Simulation summary

At the SCAN+rVV10 level, Al4SnSb2Se in I-42m (remark: doubtful: it includes the strain energy of another functional's geometry) shows a formation energy of -0.23 eV/atom.
According to HSE06+BSE, LuHI2 in P63/mmc (+0.8% uniaxial strain along [11-20]) has a refractive index at 589 nm with excitons of 2.590.
According to MACE-MPA-0 (machine-learned potential), W3Pt in Pm-3n has a longitudinal speed of sound in a polycrystal of 4.905 km/s, a transverse speed of sound in a polycrystal of 2.029 km/s and an elastic Debye temperature of 274.1 K.
At the PET-OMat-S (machine-learned potential) level, NaRuFeP2 in I-4m2 (remark: without LO-TO splitting) shows a highest zone-center phonon frequency of 413 cm-1.